First-principles data

formula & symmetry & system & functional & result & observed \\
\hline
hexagonal V$_{2}$MoCrN$_{4}$ & P-6m2 & - & SevenNet-l3i5 (machine-learned potential) & C44 97.06 GPa; Poisson's ratio (Hill) 0.312; longitudinal wave velocity of the polycrystalline aggregate 8.292 km/s; isotropic aggregate V$_{S}$ 4.331 km/s; θ$_{D}$^el 690.0 K & - \\
tetragonal BeZnO$_{2}$ & I-42d & - & MACE-MPA-0 (machine-learned potential) & C44 114.1 GPa; Poisson's ratio (Hill) 0.287; longitudinal wave velocity of the polycrystalline aggregate 7.376 km/s; isotropic aggregate V$_{S}$ 4.034 km/s; θ$_{D}$^el 636.0 K & - \\
Fe4IrPdSi2 & P-4m2 & - & PET-OMat-S (machine-learned potential) & C44 81.61 GPa; Poisson's ratio (Hill) 0.360; longitudinal wave velocity of the polycrystalline aggregate 5.258 km/s; isotropic aggregate V$_{S}$ 2.458 km/s; θ$_{D}$^el 354.9 K & - \\
hexagonal UNi$_{6}$Ge$_{6}$ & P6/mmm & - & SevenNet-l3i5 (machine-learned potential) & C44 34.88 GPa; Poisson's ratio (Hill) 0.354; longitudinal wave velocity of the polycrystalline aggregate 4.569 km/s; isotropic aggregate V$_{S}$ 2.174 km/s; θ$_{D}$^el 301.7 K & - \\
trigonal Ga$_{4}$Al$_{2}$As$_{3}$Sb$_{3}$ & P3m1 & - & PET-OMAD-S (machine-learned potential) & C44 27.69 GPa; Poisson's ratio (Hill) 0.267; hardness (Vickers, empirical estimate) 4.556 GPa; longitudinal wave velocity of the polycrystalline aggregate 4.370 km/s; isotropic aggregate V$_{S}$ 2.464 km/s; θ$_{D}$^el 276.6 K & - \\
rhombohedral Co$_{4}$As$_{4}$Te$_{3}$Se & R3 & - & MACE-MPA-0 (machine-learned potential) & C44 77.96 GPa; Poisson's ratio (Hill) 0.238; longitudinal wave velocity of the polycrystalline aggregate 5.193 km/s; isotropic aggregate V$_{S}$ 3.046 km/s; θ$_{D}$^el 384.0 K & - \\
tetragonal PbMoO$_{4}$ (lead(II) molybdate) & I4$_{1}$/amd & - & PET-MAD-S 1.6 (machine-learned potential) & C44 13.38 GPa; Poisson's ratio (Hill) 0.388; longitudinal wave velocity of the polycrystalline aggregate 3.905 km/s; isotropic aggregate V$_{S}$ 1.673 km/s; θ$_{D}$^el 218.4 K & PbMoO4 (I41/a): Poisson's ratio = 0.342 (298 K, Hill average from single-crystal elastic constants, ultrasonic pulse), longitudinal speed of sound = 3.66 km/s, transverse speed of sound = 1.899 km/s (298 K, Hill average from single-crystal elastic constants, ultrasonic pulse), Debye temperature = 190 K (from elastic constants) \\
cubic SnSi$_{5}$N$_{8}$ & F-43m & - & hybrid DFT (HSE06) & C44 279.9 GPa; Poisson's ratio (Hill) 0.226; hardness (Vickers, empirical estimate) 30.14 GPa; longitudinal wave velocity of the polycrystalline aggregate 10.72 km/s; isotropic aggregate V$_{S}$ 6.375 km/s; θ$_{D}$^el 1012 K & - \\
tetragonal CdHfF$_{6}$ & P4/mmm & - & SevenNet-0+D3(BJ) (machine-learned potential) & C44 3.77 GPa; Poisson's ratio (Hill) 0.309 & - \\
tetragonal Ba$_{3}$Lu$_{2}$Se$_{6}$ & I4/mmm & - & MACE-MPA-0 (machine-learned potential) & C44 6.02 GPa; Poisson's ratio (Hill) 0.382; longitudinal wave velocity of the polycrystalline aggregate 3.148 km/s; isotropic aggregate V$_{S}$ 1.374 km/s; θ$_{D}$^el 143.2 K & - \\
hexagonal MgAl$_{2}$P$_{2}$ & P6$_{3}$/mmc & on the lattice of MgIn2P2 & PET-OMAD-S (machine-learned potential) & C44 16.21 GPa; Poisson's ratio (Hill) 0.227; longitudinal wave velocity of the polycrystalline aggregate 5.913 km/s; isotropic aggregate V$_{S}$ 3.514 km/s; θ$_{D}$^el 410.6 K & - \\
MnIrCoSn & F-43m & - & hybrid DFT (HSE06) & C44 105.2 GPa; maximum spin magnetic moment on a single atom 4.098 Bohr magnetons; Poisson's ratio (Hill) 0.301; longitudinal wave velocity of the polycrystalline aggregate 4.585 km/s; isotropic aggregate V$_{S}$ 2.445 km/s; θ$_{D}$^el 329.3 K & - \\